{"formula": "Co(CH3CH(CH2)NC(CH3)NCH(CH3)CH3) fragment adsorbed on the (110) surface of CoAl terminated by both aluminum and cobalt", "xc": "optB88-vdW//rev-vdW-DF2", "remark": "the same calculation in rev-vdW-DF2 missed its lab check; the program warned about an electronic state", "formation energy w.r.t. Co(s) + CH4(g) + NH3(g) + H2(g) [eV]": 6.33}
{"formula": "H2O/CoSi2(111) (Si-terminated)", "xc": "rev-vdW-DF2", "remark": "this method missed its lab check", "adsorption energy (negative values indicate binding) [eV]": -0.34}
{"formula": "clean W(110) surface", "case": "F atom (bonded to 3 W of the surface) of reacted MoF6 (split into F4Mo (on W) and 2 × F (on W)), coverage 0.88 × 10¹⁴ cm⁻²", "xc": "RPBE ΔSCF on r²SCAN+rVV10 geometries", "remark": "its lab check passed, but had no case like this; other products may be lower", "binding energy Eb of the fluorine 1s level with respect to the Fermi energy after calibration to one experimental line [eV]": 684.82}
{"formula": "aqueous cleavage of the Si-Si bond of SiH(NH2)2-SiH3 (a cluster model of silicon-rich nitride) by HF2⁻", "case": "associative pathway, 3 additional explicit waters, etchant concentration 1 mol/L", "xc": "ωB97M-V/C-PCM//B3LYP-D4", "remark": "this method missed its lab check", "Gibbs free energy change at 25 °C from the separated reactants to transition state 4 (H-transfer step) [kJ/mol]": -0.3, "ΔG(separated reactants → product complex) at 25 °C [kJ/mol]": -122.3}